Calculations on Mn2Cs3Br7 (No. 139) with r2SCAN+rVV10 yield a shear modulus of 9 GPa and a Young's modulus of 23 GPa. With r2SCAN meta-GGA, we obtain for ilmenite-type MnZnO3 a shear modulus of 63 GPa and a Young's modulus of 172 GPa. Calculations on Y4TiN5 (I4/mmm) with r2SCAN meta-GGA yield a shear modulus of 133 GPa and a Young's modulus of 319 GPa. With r2SCAN meta-GGA, we obtain for Sn4NiSr (No. 63) a shear modulus of 18 GPa and a Young's modulus of 48 GPa. Calculations on Hf2RuOs (Fm-3m) with r2SCAN+rVV10 yield a shear modulus of 123 GPa and a Young's modulus of 312 GPa. With r2SCAN meta-GGA, we obtain for In3PtNa3O8 (No. 166) a shear modulus of 55 GPa and a Young's modulus of 139 GPa. Calculations on MnHf24Ge15 (No. 44) with r2SCAN meta-GGA yield a shear modulus of 90 GPa and a Young's modulus of 222 GPa. Calculations on Cd5TeSe4 (I-4) with r2SCAN+rVV10 yield a shear modulus of 14 GPa and a Young's modulus of 39 GPa.